1. trimolybdenum silicide (Pm-3n, no. 223), vacancy-mediated migration of Co, on Mo's site, paired with a vacancy of Mo: PBEsol on r²SCAN geometries magnetic moment of the cobalt atom in the minimum-energy configuration 0 μB
2. adsorbate-free α-Al2O3(0001) surface, reaction WF5* → WF4* + F* (further dissociation; following WF6 → WF5* + F*; the grafted W is bonded to three O of the surface), 1.37 nm² cell: r²SCAN+rVV10 (remark: the starting surface has a lower form) transition-state Bader charge of the reacting W atom 3.29 e, transition-state Bader charge of the reacting F atom -0.84 e
3. reaction Al(N(CH3)2)I* → Al(N(CH3)2)* + I* on Al/Cu-terminated η2-CuAl(001) (axes b < c < a): r²SCAN+rVV10//rev-vdW-DF2 (remark: the same calculation in rev-vdW-DF2 missed its lab check) barrier height from the adsorbed reactant to the transition state 0.50 eV
4. isolated Al adatom at an Ti-alloyed A-type step edge on Al(111) (Ti in alternate edge sites): transition-state theory on PBEsol (remark: the same calculation in r2SCAN+rVV10 missed its lab check on barriers; probably depends on the cell's size; the added element's arrangement is assumed; the prefactor is assumed, and may be tenfold off; only a scale, as the barrier is under 3 kT) exchange-mediated step-descent rate per path, 250 °C 8e+11 s⁻¹, exchange-mediated step-descent rate per path, 400 °C 1.3e+12 s⁻¹
5. Nb3Al (Pm-3n), free-standing 1.24 nm thick (100) film, 9 atomic layers, both faces Al/Nb-terminated, 300 K, current along the less conductive in-plane <100> axis: PBEsol + non-self-consistent spin-orbit coupling on rescaled r²SCAN geometries (remark: not checked against measurements; functionals differ widely on its moments) ballistic conductance per unit width at E − E_F = -0.2 eV 8.57 G₀/nm, ballistic conductance per unit width at E − E_F = -0.1 eV 8.60 G₀/nm, ballistic conductance per unit width at E − E_F = +0.1 eV 7.12 G₀/nm, ballistic conductance per unit width at E − E_F = +0.2 eV 8.63 G₀/nm
6. Al3Ir (P63/mmc, no. 194), N–vacancy defect pair (N_i–Vac_Ir): r²SCAN + defect scattering theory (remark: not checked against measurements; the lattice has imaginary phonons in one or more functionals; a host atom left its site as it relaxed; may depend on the cell's size) Tr(Δρ_0)/(3c) (c → 0) 88.6 μΩ cm per at.%, residual resistivity increase per at.% of defects along [100], dilute limit 84.2 μΩ cm per at.%, dilute-limit defect resistivity per at.% for current along c 97.4 μΩ cm per at.%
7. O vacancy with added N near the amorphous SiO2/amorphous InGaZnO4 interface, 2.2 Å into the amorphous InGaZnO4 from interface 1: TASK (remark: one site in one model; a metastable level in HSE06; the passivant doesn't stay bonded at the defect; the defect moves or rebonds away from this site; a nearby site is lower; a lower state of another sort isn't counted; includes a wider rearrangement of the stack; an unsure charge correction; the same calculation in HSE06 missed its lab check) (+5/+4) charge transition level above the a-InGaZnO4 VBM 1.23 eV
8. amorphous indium zinc oxide with an atomic In:Zn ratio of 5:1, In atom (bonded to 6 O at 2.07 to 2.28 Å), defect-free, quenched sample 3: r²SCAN with semicore states (remark: such values missed their lab check, which had only other elements; a learned potential made the glass; the sign means little, as η is near 1) ¹¹⁵In quadrupolar coupling constant C_Q 162 MHz
9. SiO2 glass with six Si atoms per OH group (represented by Si36O75H6), reaction Si-OH + CH3OH → Si-OCH3 + H2O of one molecule with one Si-OH bond, lowest found in a search over such bonds: PBE0-D3(BJ) on r²SCAN+rVV10 geometries (remark: barely checked against measurements; the glass is a bond-switching model; probably about 0.2 eV too low, to judge by coupled cluster on molecules) ΔE‡ (relative to the separated gas molecule and glass) 0.59 eV
10. 4H-SiC (P63mc), Sc on Si's site next to interstitial C, on the quasi-cubic site of Si, net spin 0 μB at charge +1 and 1 μB at charge 0: HSE06 (remark: such values missed their lab check) full width at half maximum of the emission band at 0 K for electron capture at charge +1 0.39 eV, photoluminescence linewidth at 0 K for recombination of a valence-band hole with the defect in charge state 0 0.45 eV
11. N/F anion-codoped Pca21 Hf0.5Zr0.5O2, N on 3.12% and F on 3.12% of the anion sublattice, stress-free, one quasi-random Hf16Zr16O60N2F2 cell, single domain, axis 1 the long one and 3 along the polarization as counted from fluorite: LDA (remark: not checked against measurements) elastic modulus C11 417 GPa, elastic modulus C22 407 GPa, elastic modulus C33 403 GPa, elastic modulus C23 142 GPa, elastic modulus C13 133 GPa, elastic modulus C12 168 GPa
12. indium gallium zinc oxide (P2/m, no. 10), Si–Zn defect pair (Si_Ga–Zn_Ga), with its cations ordered, net spin 1 μB at charge +1 and 0 μB at charge 0: r2SCAN (remark: one charge would lose its carrier to a band; such values missed their lab check) effective harmonic phonon energy of the q = +1 potential energy curve in the +1/0 configuration coordinate diagram 30 meV, E_rel (q = 0, from the q = +1 geometry) 0.39 eV, HR factor, q = 0, starting at the q = +1 geometry 7.2, effective harmonic phonon energy of the q = 0 potential energy curve in the +1/0 configuration coordinate diagram 37 meV, full width at half maximum of the emission band at 0 K for electron capture at charge +1 0.37 eV